Relaxed structures from a DFT study of Si on Ga's site at the Ga core of the perfect 60° dislocation in GaAs (F-43m)

They can include metastable forms and reference structures, such as a clean host or a free molecule. Learned potentials proposed many of the starting structures, and made any amorphous part.

The defect in the dipole's cell (As288Ga287Si, charge -1), relaxed in r2SCAN:
576
Lattice="18.9511 -19.7375 -0.8986 22.6495 19.7375 0.508 0 0 16.0337" pbc="T T T"
As 24.864 -0.425 -0.192
Ga 27.113 0.481 -0.199
As 23.021 -3.705 0.016
Ga 18.336 -2.882 0
Ga 25.33 -2.864 0.028
Ga 23.183 -6.167 0.142
As 16.1 -3.758 0.086
As 20.655 -16.855 0.201
Ga 23.033 -16.022 0.201
As 23.194 -13.555 0.233
As 25.61 -10.27 0.23
Ga 20.929 -9.45 0.221
As 20.875 -6.99 0.163
As 27.96 -6.913 0.209
Ga 16.265 -6.2 0.223
As 30.34 -3.432 0.193
Ga 16.142 -16.031 0.258
As 16.28 -13.58 0.322
Ga 25.557 -12.761 0.25
Ga 18.583 -12.738 0.263
As 18.625 -10.284 0.265
Ga 27.956 -9.431 0.271
Ga 30.305 -5.983 0.27
Ga 14.062 -9.492 0.386
As 14.009 -7.068 0.39
Ga 11.647 -3.022 0.414
As 11.141 -0.647 0.384
As 11.779 -10.307 0.515
Ga 32.882 -2.762 0.479
Ga 9.474 -6.372 0.621
As 40.462 -0.438 0.635
Ga 36.031 0.448 0.646
As 7.162 -7.052 0.726
As 9.473 -3.989 0.743
As 33.644 -0.331 0.661
As 36.485 2.875 0.822
Ga 5.173 -2.855 0.874
Ga 1.222 0.446 1.033
Ga 32.08 3.913 1.03
Ga 34.429 7.02 0.965
As 5.713 -0.438 1.068
Ga 8.138 0.331 1.065
As 8.825 2.745 1.137
As 32.122 6.313 1.086
Ga 29.811 10.276 1.17
Ga 11.359 3.453 1.267
As 11.316 6.006 1.252
Ga 13.652 6.928 1.33
Ga 27.55 7.095 1.264
As 13.657 9.449 1.276
As 27.513 9.512 1.267
Ga 16.004 10.27 1.345
As 16.068 12.756 1.34
Ga 25.331 13.595 1.343
As 29.909 2.965 1.361
As 18.405 6.153 1.415
As 25.313 6.175 1.375
Ga 20.713 6.981 1.417
As 20.669 9.444 1.38
Ga 22.975 10.281 1.359
As 23.028 12.739 1.379
Ga 18.429 13.553 1.387
As 18.638 16.016 1.436
As 25.505 16.047 1.416
As 14.448 -0.544 1.548
As 16.254 2.836 1.469
As 23.216 2.86 1.53
Ga 18.558 3.686 1.503
Ga 25.466 3.721 1.471
Ga 21.011 16.864 1.453
Ga 16.677 0.386 1.673
Ga 23.612 0.416 1.745
As 21.356 -0.443 1.752
As 28.387 -0.341 1.841
As 19.518 -3.719 2.026
Ga 21.794 -2.883 1.989
As 26.605 -3.656 2.071
Ga 14.934 -2.93 2.072
Ga 28.944 -2.744 2.124
As 17.217 -16.88 2.25
Ga 19.548 -16.02 2.216
Ga 22.043 -12.732 2.239
As 22.094 -10.268 2.228
Ga 24.424 -9.45 2.225
As 17.417 -7.019 2.227
As 24.388 -6.977 2.162
Ga 19.696 -6.174 2.159
Ga 26.713 -6.128 2.189
As 19.714 -13.562 2.259
Ga 15.171 -12.747 2.342
As 29.119 -10.312 2.295
Ga 17.477 -9.467 2.274
As 31.475 -6.879 2.309
As 15.193 -10.308 2.373
Ga 12.871 -6.268 2.411
Ga 33.858 -6.131 2.437
As 12.752 -3.854 2.398
Ga 10.636 -9.524 2.539
As 34.038 -3.653 2.475
Ga 36.476 -2.867 2.545
As 10.614 -7.125 2.597
As 37.055 -0.445 2.641
Si 32.692 0.676 2.601
Ga 39.409 0.42 2.652
Ga 30.328 0.83 2.714
Ga 6.075 -6.208 2.755
Ga 8.464 -3.095 2.789
As 6.161 -3.775 2.853
Ga 35.468 3.754 2.858
As 35.528 6.184 2.943
As 2.281 -0.41 3.039
As 33.173 3.002 2.976
As 9.054 -0.727 3.092
Ga 4.657 0.438 3.072
As 5.21 2.867 3.104
Ga 7.657 3.623 3.136
Ga 30.974 7.113 3.097
As 7.763 6.116 3.161
Ga 10.141 6.896 3.235
As 30.964 9.516 3.151
As 12.67 2.707 3.311
Ga 28.765 3.976 3.258
As 28.681 6.37 3.262
Ga 12.488 10.328 3.26
Ga 26.39 10.313 3.292
As 26.424 12.749 3.332
Ga 13.149 0.235 3.43
Ga 14.991 3.638 3.43
As 14.88 6.125 3.359
As 21.884 6.158 3.426
Ga 17.209 6.968 3.405
Ga 24.166 7.003 3.379
As 17.18 9.446 3.362
As 24.112 9.455 3.357
Ga 19.511 10.263 3.384
As 19.574 12.729 3.393
Ga 21.903 13.565 3.393
Ga 24.437 16.895 3.437
As 19.767 2.858 3.534
As 26.624 2.884 3.463
Ga 22.044 3.699 3.516
As 22.103 16.024 3.453
As 17.9 -0.446 3.725
Ga 20.162 0.409 3.722
Ga 27.031 0.421 3.742
As 24.785 -0.434 3.787
As 23.01 -3.713 4.023
Ga 18.337 -2.881 4.009
Ga 25.313 -2.863 4.027
As 16.101 -3.756 4.094
As 20.653 -16.857 4.214
Ga 23.031 -16.023 4.213
As 23.193 -13.556 4.243
As 25.61 -10.269 4.239
Ga 20.925 -9.453 4.229
As 20.871 -6.995 4.171
As 27.961 -6.908 4.216
Ga 16.267 -6.197 4.231
Ga 23.177 -6.172 4.15
As 30.341 -3.409 4.19
Ga 16.131 -16.036 4.268
As 16.277 -13.584 4.331
Ga 25.557 -12.76 4.26
Ga 18.579 -12.741 4.27
As 18.621 -10.287 4.273
Ga 27.956 -9.426 4.28
Ga 30.302 -5.962 4.281
Ga 14.067 -9.485 4.393
As 14.012 -7.062 4.397
Ga 11.648 -3.02 4.423
Ga 32.894 -2.711 4.44
As 11.142 -0.645 4.394
As 11.784 -10.293 4.518
Ga 9.475 -6.371 4.629
As 33.593 -0.292 4.576
Ga 35.98 0.435 4.633
As 7.163 -7.049 4.736
As 40.447 -0.437 4.664
As 9.473 -3.988 4.752
As 36.477 2.86 4.841
Ga 5.174 -2.856 4.883
Ga 32.091 3.947 5.046
Ga 34.437 7.037 4.967
As 5.717 -0.439 5.079
Ga 8.142 0.331 5.074
Ga 1.212 0.444 5.053
As 8.827 2.745 5.146
As 32.131 6.343 5.059
Ga 30.247 0.885 5.24
Ga 29.812 10.279 5.179
As 29.816 3.259 5.29
Ga 11.362 3.454 5.276
As 11.318 6.006 5.261
Ga 13.654 6.928 5.339
Ga 27.545 7.103 5.293
As 13.658 9.451 5.285
As 27.512 9.519 5.29
Ga 25.459 3.729 5.435
As 18.407 6.153 5.424
As 25.309 6.182 5.383
Ga 20.715 6.981 5.424
As 20.671 9.443 5.39
Ga 16.004 10.276 5.357
Ga 22.976 10.28 5.369
As 23.029 12.738 5.389
As 16.066 12.764 5.354
Ga 18.427 13.558 5.399
Ga 25.332 13.594 5.353
As 25.506 16.045 5.426
As 16.255 2.836 5.479
As 23.214 2.862 5.537
Ga 18.559 3.686 5.513
As 18.628 16.021 5.455
Ga 21.003 16.865 5.467
As 14.449 -0.544 5.556
Ga 16.678 0.386 5.682
As 21.359 -0.439 5.772
As 28.245 -0.313 5.814
Ga 23.617 0.419 5.762
As 19.519 -3.718 6.036
Ga 21.794 -2.881 5.998
As 26.605 -3.644 6.07
Ga 14.935 -2.931 6.081
Ga 28.935 -2.696 6.108
Ga 19.538 -16.022 6.225
Ga 22.039 -12.732 6.247
As 22.093 -10.267 6.236
Ga 24.423 -9.448 6.233
As 17.419 -7.017 6.236
As 24.389 -6.974 6.169
Ga 19.697 -6.172 6.168
Ga 26.713 -6.119 6.193
As 17.204 -16.884 6.26
As 19.71 -13.564 6.267
Ga 15.17 -12.74 6.349
As 29.12 -10.31 6.302
Ga 17.479 -9.464 6.283
As 31.476 -6.873 6.311
As 15.195 -10.303 6.381
Ga 12.871 -6.268 6.419
Ga 33.85 -6.095 6.441
As 12.752 -3.855 6.406
Ga 10.638 -9.526 6.547
As 34.006 -3.605 6.48
Ga 32.323 0.707 6.548
As 10.615 -7.126 6.605
Ga 36.447 -2.856 6.558
As 36.972 -0.43 6.663
Ga 39.354 0.419 6.67
Ga 6.076 -6.208 6.766
Ga 8.465 -3.095 6.799
As 6.163 -3.776 6.862
Ga 35.421 3.767 6.853
As 35.529 6.195 6.944
As 33.144 3.016 6.975
As 9.055 -0.727 7.101
As 2.282 -0.414 7.051
Ga 4.658 0.437 7.082
As 5.211 2.866 7.113
Ga 7.658 3.623 7.145
Ga 30.987 7.102 7.099
As 7.763 6.116 7.17
Ga 10.142 6.898 7.243
As 30.966 9.509 7.156
As 12.672 2.707 7.32
Ga 28.723 3.969 7.299
As 28.689 6.368 7.297
Ga 12.489 10.333 7.266
Ga 26.389 10.319 7.31
As 26.424 12.753 7.345
Ga 13.152 0.235 7.44
Ga 14.993 3.638 7.439
As 14.881 6.126 7.368
As 21.882 6.16 7.438
Ga 17.21 6.968 7.414
Ga 24.163 7.003 7.389
As 17.182 9.447 7.372
As 24.113 9.455 7.368
Ga 19.512 10.264 7.393
As 19.574 12.73 7.402
Ga 21.904 13.564 7.403
Ga 24.437 16.891 7.447
As 19.768 2.859 7.545
As 26.578 2.93 7.476
Ga 22.045 3.702 7.523
As 22.102 16.022 7.462
As 17.898 -0.446 7.736
Ga 20.159 0.41 7.735
Ga 27.051 0.516 7.743
As 24.824 -0.417 7.811
As 23.018 -3.703 8.031
Ga 18.337 -2.881 8.018
Ga 25.323 -2.853 8.03
As 16.101 -3.756 8.104
As 20.648 -16.857 8.221
Ga 23.028 -16.023 8.22
As 25.609 -10.27 8.247
Ga 20.926 -9.451 8.238
As 20.874 -6.991 8.18
As 27.958 -6.911 8.22
Ga 16.267 -6.197 8.24
Ga 23.181 -6.166 8.157
As 30.328 -3.417 8.184
Ga 16.107 -16.041 8.271
As 16.27 -13.586 8.338
As 23.191 -13.556 8.25
Ga 25.556 -12.761 8.267
Ga 18.574 -12.743 8.278
As 18.622 -10.287 8.282
Ga 27.954 -9.428 8.286
Ga 30.297 -5.966 8.281
Ga 14.066 -9.486 8.401
As 14.012 -7.063 8.406
Ga 11.649 -3.021 8.432
As 11.144 -0.646 8.401
As 11.784 -10.296 8.527
Ga 32.858 -2.698 8.477
Ga 9.476 -6.372 8.638
As 33.401 -0.264 8.579
Ga 35.84 0.445 8.645
As 7.165 -7.053 8.744
As 40.432 -0.436 8.664
As 9.475 -3.989 8.76
As 36.443 2.862 8.834
Ga 5.175 -2.858 8.893
Ga 32.136 3.95 9.007
Ga 34.437 7.034 8.972
As 5.718 -0.442 9.087
Ga 8.142 0.33 9.083
Ga 1.203 0.445 9.056
As 32.128 6.344 9.077
As 8.828 2.745 9.154
As 29.888 3.146 9.241
Ga 29.816 10.274 9.187
Ga 11.361 3.454 9.284
As 11.318 6.007 9.268
Ga 13.654 6.93 9.346
Ga 27.548 7.109 9.314
As 13.658 9.453 9.291
As 27.514 9.523 9.307
As 18.408 6.153 9.435
As 25.309 6.193 9.4
Ga 20.716 6.98 9.436
As 20.671 9.443 9.4
Ga 16.001 10.285 9.361
Ga 22.977 10.278 9.38
As 23.03 12.736 9.399
As 16.061 12.776 9.353
Ga 18.424 13.563 9.405
Ga 25.333 13.59 9.368
As 25.507 16.042 9.437
As 16.257 2.836 9.489
Ga 18.561 3.686 9.524
Ga 25.439 3.745 9.469
As 18.621 16.026 9.457
Ga 20.996 16.865 9.472
As 14.449 -0.543 9.567
As 23.205 2.863 9.553
Ga 16.679 0.386 9.694
As 21.362 -0.439 9.782
As 28.263 -0.352 9.806
Ga 23.62 0.421 9.77
As 19.522 -3.716 10.044
Ga 21.798 -2.88 10.007
As 26.607 -3.649 10.08
Ga 14.935 -2.93 10.09
Ga 28.954 -2.757 10.129
Ga 30.251 0.914 10.068
Ga 19.531 -16.022 10.23
As 22.093 -10.266 10.244
Ga 24.424 -9.448 10.24
As 17.421 -7.015 10.244
As 24.39 -6.973 10.178
Ga 19.699 -6.171 10.176
Ga 26.717 -6.126 10.201
As 17.193 -16.883 10.262
As 19.707 -13.563 10.274
Ga 22.038 -12.732 10.254
As 29.12 -10.311 10.309
Ga 17.481 -9.461 10.291
As 31.475 -6.875 10.315
Ga 15.175 -12.734 10.358
As 15.198 -10.299 10.39
Ga 12.871 -6.269 10.428
As 12.753 -3.856 10.415
Ga 33.852 -6.103 10.452
As 34.01 -3.617 10.484
Ga 10.638 -9.528 10.556
As 10.614 -7.128 10.615
Ga 36.445 -2.852 10.563
As 36.941 -0.419 10.642
Ga 39.335 0.422 10.663
Ga 32.562 0.717 10.728
Ga 6.077 -6.214 10.776
Ga 8.465 -3.098 10.807
As 6.163 -3.781 10.871
Ga 35.451 3.78 10.866
As 2.282 -0.412 11.05
As 33.165 3.073 10.99
As 35.535 6.205 10.956
As 9.055 -0.73 11.109
Ga 4.659 0.438 11.086
As 5.211 2.866 11.119
Ga 30.996 7.102 11.113
Ga 7.658 3.624 11.152
As 7.763 6.116 11.177
As 30.966 9.507 11.169
As 12.67 2.706 11.328
Ga 28.768 3.913 11.273
As 28.712 6.321 11.29
Ga 10.142 6.897 11.251
Ga 12.488 10.332 11.272
Ga 26.394 10.309 11.331
Ga 13.148 0.234 11.447
Ga 14.991 3.638 11.447
As 14.879 6.126 11.375
Ga 17.207 6.971 11.42
Ga 24.165 7.004 11.408
As 17.178 9.451 11.376
As 24.113 9.455 11.382
Ga 19.509 10.265 11.4
As 19.572 12.731 11.407
As 26.426 12.745 11.359
Ga 21.902 13.564 11.41
As 26.602 2.917 11.48
Ga 22.047 3.701 11.544
As 21.884 6.158 11.45
As 22.101 16.023 11.465
Ga 24.435 16.894 11.451
As 19.77 2.858 11.558
As 17.903 -0.445 11.747
Ga 20.166 0.41 11.748
As 24.83 -0.429 11.819
Ga 27.054 0.5 11.769
As 23.02 -3.705 12.042
Ga 18.338 -2.88 12.027
Ga 25.329 -2.865 12.046
As 16.102 -3.755 12.112
As 20.649 -16.856 12.224
Ga 23.029 -16.022 12.225
Ga 20.927 -9.45 12.246
As 20.875 -6.99 12.188
As 27.96 -6.913 12.23
Ga 16.267 -6.196 12.248
Ga 23.183 -6.167 12.167
As 30.341 -3.428 12.208
Ga 16.119 -16.038 12.283
As 16.274 -13.583 12.347
As 23.192 -13.555 12.258
Ga 25.556 -12.761 12.275
Ga 18.577 -12.741 12.287
As 18.623 -10.285 12.29
As 25.609 -10.27 12.255
Ga 27.956 -9.431 12.295
Ga 30.303 -5.981 12.292
Ga 14.066 -9.486 12.41
As 14.012 -7.063 12.415
Ga 11.647 -3.023 12.441
As 11.142 -0.648 12.412
As 11.783 -10.297 12.538
Ga 32.884 -2.731 12.492
Ga 9.475 -6.376 12.648
As 40.438 -0.435 12.651
As 33.515 -0.312 12.707
Ga 35.922 0.443 12.68
As 7.164 -7.061 12.755
As 9.473 -3.992 12.769
Ga 5.175 -2.856 12.898
As 36.457 2.868 12.853
Ga 32.134 3.949 13.038
Ga 34.438 7.033 12.985
As 5.719 -0.439 13.092
Ga 8.143 0.331 13.09
Ga 1.207 0.446 13.054
As 32.128 6.343 13.096
As 8.827 2.745 13.162
Ga 29.816 10.265 13.201
As 29.896 3.115 13.27
Ga 11.361 3.454 13.292
As 11.317 6.007 13.276
Ga 27.574 7.05 13.327
As 13.657 9.451 13.298
As 27.525 9.479 13.315
As 18.404 6.153 13.44
As 25.318 6.179 13.409
Ga 13.653 6.929 13.354
Ga 20.711 6.982 13.444
As 20.668 9.444 13.406
Ga 16.002 10.28 13.37
Ga 22.973 10.28 13.388
As 23.028 12.739 13.406
As 16.062 12.771 13.364
Ga 18.425 13.561 13.411
Ga 25.329 13.599 13.37
As 25.506 16.049 13.441
As 16.252 2.835 13.496
Ga 18.556 3.686 13.531
Ga 25.471 3.732 13.492
As 18.625 16.025 13.457
Ga 21 16.866 13.477
As 14.445 -0.546 13.573
As 23.227 2.858 13.563
Ga 16.674 0.385 13.699
As 21.379 -0.437 13.793
As 28.284 -0.357 13.83
Ga 23.645 0.418 13.793
Ga 21.8 -2.879 14.017
As 19.523 -3.715 14.052
As 26.611 -3.652 14.096
Ga 14.933 -2.933 14.098
Ga 28.96 -2.763 14.148
Ga 30.287 0.884 14.118
Ga 19.544 -16.019 14.238
Ga 24.425 -9.448 14.25
As 24.391 -6.973 14.187
Ga 19.699 -6.17 14.185
Ga 26.72 -6.129 14.212
As 17.211 -16.88 14.27
As 19.712 -13.561 14.283
Ga 22.042 -12.731 14.263
As 22.095 -10.266 14.253
As 29.12 -10.312 14.319
Ga 17.482 -9.461 14.3
As 17.421 -7.014 14.252
As 31.478 -6.881 14.328
Ga 15.178 -12.733 14.368
As 15.198 -10.298 14.399
Ga 12.869 -6.272 14.437
As 12.751 -3.858 14.424
Ga 33.857 -6.116 14.467
As 34.026 -3.628 14.505
Ga 10.635 -9.534 14.567
As 10.613 -7.133 14.624
Ga 36.469 -2.864 14.573
As 37.022 -0.438 14.652
Ga 39.39 0.421 14.671
Ga 6.075 -6.209 14.78
Ga 8.463 -3.096 14.815
Ga 32.6 0.728 14.776
As 6.161 -3.776 14.878
Ga 35.457 3.786 14.881
As 33.169 3.084 15.019
As 35.537 6.208 14.969
As 9.053 -0.728 15.118
As 2.282 -0.41 15.054
Ga 4.659 0.439 15.091
As 5.21 2.867 15.126
Ga 30.994 7.087 15.138
Ga 7.657 3.623 15.16
As 7.763 6.116 15.185
As 30.965 9.494 15.183
As 12.669 2.706 15.336
As 28.728 6.262 15.318
Ga 10.142 6.896 15.26
Ga 12.49 10.326 15.282
Ga 26.389 10.317 15.315
Ga 28.817 3.832 15.378
As 14.878 6.125 15.384
Ga 17.207 6.968 15.428
Ga 24.163 6.999 15.412
As 17.179 9.445 15.383
As 24.112 9.453 15.384
Ga 19.509 10.264 15.408
As 19.573 12.73 15.414
As 26.423 12.751 15.355
Ga 21.902 13.566 15.416
Ga 13.149 0.234 15.456
As 26.619 2.894 15.506
Ga 14.989 3.638 15.455
Ga 22.047 3.7 15.545
As 21.881 6.158 15.452
As 22.104 16.024 15.471
Ga 24.437 16.896 15.459
As 19.769 2.858 15.559
As 17.896 -0.447 15.749
Ga 20.156 0.409 15.746
